Calculated properties

Within PBEsol, TiV₂NbO₈ in Cmm2, #35 ([001]–[100] shear strain: +1.12%) is found to have a DOS near E_F (about ±0.4 eV) of 0.384 states/eV per atom, a spin polarization around the Fermi energy of 82.68 %, a max. atomic spin moment m_s of 1.374 μ_B, a strain energy per atom of 0.447 meV per atom and a stress in shear of 1.214 GPa.
TaWMoN₃ in P6̄m2, #187 was studied in r2SCAN+SOC, where its DOS near E_F (about ±0.4 eV) equals 0.429 states/eV per atom.
Within LAK, Hf3Nb5C2N6 in Amm2 (+2% biaxial strain in the (001) plane) is found to have a DOS near E_F (about ±0.4 eV) of 0.316 states/eV per atom.
HfTi₂V₃N₆ in C2/m, #12 (-1% [001] uniaxial strain) was studied in r2SCAN, where its DOS near E_F (about ±0.4 eV) equals 0.548 states/eV per atom, its strain energy per atom equals 1.691 meV per atom and its σ (uniaxial, tension positive) equals -5.442 GPa.
CdCuSSe in R3m, #160 was studied in PW91, where its DOS near E_F (about ±0.4 eV) equals 0.537 states/eV per atom.
Ta2Re2SeTe7 in P3m1 (at 1.5 GPa) was studied in r2SCAN+rVV10, where its DOS near E_F (about ±0.4 eV) equals 0.663 states/eV per atom.
WCoSi in Amm2, #38 was studied in rSCAN, where its DOS near E_F (about ±0.4 eV) equals 0.550 states/eV per atom.
Within rVV10, GaInNSb in P3m1 (at 1.5 GPa) is found to have a DOS near E_F (about ±0.4 eV) of 0.287 states/eV per atom.
Within PBEsol, Al₃N₂P in P3m1, #156 (same cell size and shape as Ga₃N₂P) is found to have a DOS near E_F (about ±0.4 eV) of 0.065 states/eV per atom.
HgSe2 in Pa-3 was studied in PBEsol, where its DOS near E_F (about ±0.4 eV) equals 0.230 states/eV per atom, its C11 equals 48.77 GPa, its C12 equals 54.82 GPa and its C44 equals 14.44 GPa.
Within r2SCAN+rVV10, Sb4SeS in P-3m1 (on the lattice of Bi4SeS) (remark: doubtful) is found to have a DOS near E_F (about ±0.4 eV) of 0.441 states/eV per atom.
H₂InFeS₄ in Pm, #6 was studied in LDA, where its DOS near E_F (about ±0.4 eV) equals 0.364 states/eV per atom.
Ti₃V₂Si₃ in P6₃/mcm, #193 was studied in PBE, where its DOS near E_F (about ±0.4 eV) equals 0.677 states/eV per atom.
Ba in P6/mmm, #191 was studied in AM05, where its DOS near E_F (about ±0.4 eV) equals 1.640 states/eV per atom.
Within r2SCAN, Ag₂V₃S₆Te in P6̄2m, #189 (-2.4% [11̄00] uniaxial strain) is found to have a DOS near E_F (about ±0.4 eV) of 0.417 states/eV per atom, a strain energy per atom of 4.970 meV per atom and a σ (uniaxial, tension positive) of -3.727 GPa.
Within PBEsol, PtMoS₄ in Imma, #74 is found to have a DOS near E_F (about ±0.4 eV) of 0.560 states/eV per atom.
Ge3Si5C4 in P3m1 was studied in PBEsol, where its DOS near E_F (about ±0.4 eV) equals 0.261 states/eV per atom.
Within PBEsol, MoIrSiGe in Pmm2, #25 is found to have a DOS near E_F (about ±0.4 eV) of 0.565 states/eV per atom.
Within LDA, cementite-type Cr₃C is found to have a DOS near E_F (about ±0.4 eV) of 0.847 states/eV per atom.
Within PBEsol, Ta₃C₂Si in P6₃/mmc, #194 (biaxial ε_∥ = -0.5%, (0001) plane) is found to have a DOS near E_F (about ±0.4 eV) of 0.428 states/eV per atom, a strain energy per atom of 0.528 meV per atom and a half-trace of the in-plane stress tensor (compression negative) of -1.224 GPa.
Within LDA, TiPtSi2 in Pmmm (-3.6% uniaxial strain along [010]) is found to have a DOS near E_F (about ±0.4 eV) of 0.544 states/eV per atom.
CoNi₇SiGe₇ in Cm, #8 (biaxial ε_∥ = +1.5%, (100) plane) was studied in PBEsol (remark: doubtful: the average over energy may be far from the value at the Fermi level itself, and can even change the other way), where its DOS near E_F (about ±0.4 eV) equals 0.340 states/eV per atom.
Within PBEsol, HfTi₃Si₈ in C222, #21 (biaxial ε_∥ = -1%, (001) plane) is found to have a DOS near E_F (about ±0.4 eV) of 0.325 states/eV per atom.
Pt₄GeSi₃ in Cmc2₁, #36 was studied in PBE, where its DOS near E_F (about ±0.4 eV) equals 0.255 states/eV per atom.